First-principles data

At the hybrid DFT (HSE06) level, the (10-10) surface of LaNi2In in P63/mmc (11.5 Å film) shows a computed band gap of 0.00 eV.

At the hybrid DFT (HSE06) level, the (10-10) facet of LiSnS2 (lithium tin sulfide) in No. 166 (6.5 Å thick) shows a computed band gap of 0.00 eV.

At the hybrid DFT (HSE06) level, the (11-20) facet of Co-Ag-Cu compound CoAgCu2 in No. 160 (5.2 Å thick) shows a computed band gap of 0.00 eV.

According to vdW-DF3-opt1, the (100) facet of La3Si2C2 in No. 139 (7.6 Å thick) has a computed band gap of 0.00 eV.

According to DFT (r2SCAN), NaAg11Sb4O16 in No. 3 has a computed band gap of 0.32 eV.

According to HSE06+D3(BJ), a 2D form of V2Sn3Se10 (vanadium tin selenide) in No. 12 (number of layers: 2) has a computed band gap of 0.00 eV.

At the HSE06+D3 level, a 2D form of ZnSbI in No. 63 (number of layers: 2) shows a computed band gap of 1.32 eV.

According to DFT (r2SCAN), Ba2ScBiO2Te3 in No. 8 has a computed band gap of 2.07 eV.

At the DFT-PBEsol level, the (100) facet of Ni7As2Te in No. 139 (5.7 Å thick) shows a computed band gap of 0.00 eV.

According to DFT-PBEsol, the (110) surface of La4AgAl in P4/mmm (10.9 Å film) has a computed band gap of 0.00 eV.

According to DFT (r2SCAN), the (10-10) facet of BaCrS3 (barium chromium sulfide) in No. 194 (17.1 Å thick) has a computed band gap of 0.00 eV.

According to HISS, the (0001) facet of Ta-W compound Ta5W2 in No. 166 (13.0 Å thick) has a computed band gap of 0.00 eV.

According to hybrid DFT (HSE06), Zn5S4Te in No. 82 has a computed band gap of 2.87 eV.

At the DFT-PBEsol level, the (11-20) facet of Co-Pd-Ni compound CoPdNi2 in No. 187 (3.8 Å thick) shows a computed band gap of 0.00 eV.

According to hybrid DFT (HSE06), SrAgTeF in No. 129 has a computed band gap of 2.20 eV.

According to DFT (r2SCAN), the (10-10) surface of Pt2Te in P63/mmc (13.5 Å film) has a computed band gap of 0.00 eV.

At the HISS level, Cu2SnP2 (copper tin phosphide) in No. 164 shows a computed band gap of 0.00 eV.

According to DFT (r2SCAN), a 2D form of MnSn2O2Cl2 in No. 12 (thickness 1 layer) (remark: not the ground state) has a computed band gap of 2.03 eV.

According to r2SCAN+SOC, the (110) facet of Sr-Ca-Zn compound Sr3CaZn2 in No. 123 (8.2 Å thick) has a computed band gap of 0.00 eV.

According to hybrid DFT (HSE06), the (100) facet of B19 TiAu martensite (13.8 Å thick) has a computed band gap of 0.00 eV.

At the HISS+SOC level, the (010) facet of Ba7Sb4O in No. 12 (8.5 Å thick) shows a computed band gap of 1.00 eV.

At the HISS level, the (10-11) facet of Eu2O2S in No. 164 (11.9 Å thick) (remark: doubtful) shows a computed band gap of 1.13 eV.

According to HSE12s+SOC, the (010) facet of La3ScO6 (lanthanum scandium oxide) in No. 38 (9.3 Å thick) has a computed band gap of 3.89 eV.

According to HSEsol, the (100) facet of TaNb2Ge2 (tantalum niobium germanide) in No. 127 (3.4 Å thick) has a computed band gap of 0.00 eV.